{"formula": "Ga2SiSe", "sg": "I-42d", "case": "(110) surface, 10.0 Å film", "xc": "optPBE-vdW", "IP [eV]": 5.15}
{"formula": "tetragonal magnesium acetylide", "sg": "#136", "case": "(110) facet, 11.1 Å thick film", "xc": "HISS", "IP [eV]": 7.74}
{"formula": "Ga3Al2As3Sb2", "sg": "Cm", "case": "(010) surface, 8.3 Å film", "xc": "r²SCAN+rVV10", "IP [eV]": 5.15}
{"formula": "monoclinic ScInZnSe3", "sg": "#11", "case": "(010) facet, 3.9 Å thick film", "xc": "GGA-PBEsol", "IP [eV]": 5.62}
{"formula": "trigonal Pb2CdSeTe2", "sg": "#156", "case": "(11-20) facet, 8.7 Å thick film", "xc": "HISS", "IP [eV]": 5.42}
{"formula": "trigonal Pb2CdSe2Te", "sg": "#164", "case": "(11-20) facet, 8.6 Å thick film", "xc": "LAK", "IP [eV]": 5.11}
{"formula": "MgZnO2", "sg": "Pmc21", "case": "(010) surface, 11.2 Å film", "xc": "WC", "IP [eV]": 5.03}
{"formula": "Ac2Cu2O5", "sg": "C2/m", "case": "(110) surface, 7.8 Å film", "xc": "r2SCAN meta-GGA", "IP [eV]": 3.47}
{"formula": "monoclinic BeTlBr3", "sg": "#12", "case": "(001) facet, 10.8 Å thick film", "xc": "DFT-LDA", "IP [eV]": 6.62}
{"formula": "tetragonal ordered Ga0.8Al0.2Sb", "sg": "#82", "case": "(100) facet, 19.4 Å thick film", "xc": "HISS", "IP [eV]": 5.29}
{"formula": "Mg3Hf2TiN6", "case": "(100) thin film, film thickness ~13 Å, plane indexed on the ordered lattice, Ca replacing the outermost Mg atoms", "xc": "r2SCAN meta-GGA", "IP [eV]": 2.86}
{"formula": "orthorhombic KNaPdSe2", "sg": "#36", "case": "(110) facet, 14.3 Å thick film", "xc": "HSE06 hybrid DFT", "IP [eV]": 3.80}
{"formula": "germanium telluride", "case": "two-dimensional structure", "xc": "HISS+SOC", "remark": "doubtful", "IP [eV]": 5.74}
{"formula": "tetragonal ordered Sn0.25Ge0.75", "sg": "#122", "case": "(110) facet, 4.2-Å-thick slab passivated with hydrogen", "xc": "GGA-PBEsol", "IP [eV]": 4.87}
{"formula": "rhombohedral B4PAs2Sb", "sg": "#160", "case": "(11-20) facet, 6.8 Å thick film", "xc": "HISS+SOC", "IP [eV]": 5.79}
{"formula": "RbAgInCl6", "sg": "C2", "case": "(100) surface, 13.8 Å film", "xc": "r²SCAN+D3(BJ)-ATM", "IP [eV]": 6.54}
{"formula": "monoclinic InSb5Te9", "sg": "#8", "case": "two-dimensional structure, 1 ML", "xc": "HSE06+D3", "remark": "doubtful", "IP [eV]": 5.23}
{"formula": "monoclinic Cd4HgSeTe4", "sg": "#8", "case": "(010) facet, 6.8 Å thick film", "xc": "DFT-LDA", "IP [eV]": 5.34}
{"formula": "orthorhombic ScAlTa2O8", "sg": "#65", "case": "(100) facet, 9.7 Å thick film", "xc": "r²SCAN+rVV10", "IP [eV]": 6.35}
{"formula": "monoclinic ordered SnS0.2Se0.8", "sg": "#12", "case": "(100) facet, 12.1 Å thick film", "xc": "HLE16", "IP [eV]": 6.04}
{"formula": "Li4ZnN2", "sg": "R-3m", "case": "(11-20) surface, 9.0 Å film", "xc": "rSCAN", "IP [eV]": 4.15}
{"formula": "orthorhombic CdZn4S3Te2", "sg": "#44", "case": "(100) facet, 8.1 Å thick film", "xc": "optPBE-vdW", "IP [eV]": 5.46}
{"formula": "WMoS2Se2", "case": "nitrogen substitutional on sulfur (N_S) (next to 2 Mo and 1 W) in a sheet, on 1 of 12 sublattice sites", "xc": "HSE12s", "remark": "doubtful", "IP [eV]": 5.46}
{"formula": "monoclinic KAg3Te2", "sg": "#12", "case": "(100) facet, 15.7 Å thick film", "xc": "PBEsol+D3", "IP [eV]": 3.74}
{"formula": "monoclinic Zr2Sn2S7Se", "sg": "#6", "case": "two-dimensional structure, 1 ML", "xc": "r²SCAN+D3(BJ)", "IP [eV]": 6.83}
{"formula": "tetragonal Li2TlAsS4", "sg": "#121", "case": "(100) facet, 13.2 Å thick film", "xc": "HSE06 hybrid DFT", "IP [eV]": 6.49}
{"formula": "orthorhombic ytterbium(II) bromide", "sg": "#60", "case": "(110) facet, 10.1 Å thick film", "xc": "r2SCAN meta-GGA", "IP [eV]": 3.48}
{"formula": "monoclinic ordered ZrSe1.5Te0.5", "sg": "#12", "case": "two-dimensional structure, 2L", "xc": "MS-B86bl", "IP [eV]": 5.01}
{"formula": "cubic lithium oxide", "sg": "#225", "case": "(311) facet, 13.8 Å thick film", "xc": "HSE06 hybrid DFT", "IP [eV]": 5.12}
{"formula": "trigonal Ga4NP2Sb", "sg": "#156", "case": "(11-20) facet, 5.7 Å thick film", "xc": "HSE06 hybrid DFT", "IP [eV]": 5.39}
{"formula": "orthorhombic BaCu2Te2", "sg": "#62", "case": "(010) facet, 8.8 Å thick film", "xc": "BEEF-vdW", "IP [eV]": 4.10}
{"formula": "Ca2NH", "sg": "R-3m", "case": "(11-20) surface, 7.1 Å film", "xc": "HSE06 hybrid DFT", "IP [eV]": 3.24}